The band of the Si-O stretch of OH bonded to Hf and Si (mixed with the torsion of OH bonded to Si; 2 modes per cell) at the reacting site before the step Hf-O-H* + SiH(NMe2)3 → Hf-O-SiH(NMe2)2* + HNMe2 (earlier: HfCl4 binds at O-H and loses Cl as HCl, then H2O replaces the grafted group's Cl with OH, releasing HCl (three times)) on α-cristobalite SiO₂(101) surface with 4.9 single silanol groups per nm² (1.6 nm² cell) was studied in r2SCAN+rVV10, where its average interatomic distance in the bonds that stretch equals 1.668 Å, its Cartesian harmonic force constant k coupling the two atoms along their bond equals 19.9 eV/Å² and its contribution of the assigned motion to the band equals 47 %.
Within PBEsol ΔSCF on r2SCAN+rVV10 geometries, a surface Hf atom (bonded to 6 O, and to N of the adsorbate; 3.0 Å below the adsorbate-free surface's top heavy atom) beside intact adsorbed Al(NMe2)3 on amorphous HfO₂ with a surface OH density of 6.7 nm⁻² (coverage 0.84 per nm²) (remark: its lab check passed, but had no case like this; one small patch, and a learned potential made the glass; its calibration, in a metal, may not carry over; at best metastable, as a reacted form is lower; less sure for a transition metal in a compound) is found to have a binding energy E_b of the hafnium 4f7/2 level with respect to the vacuum level of the surface without adsorbates (calibrated to one measured line) of 20.51 eV.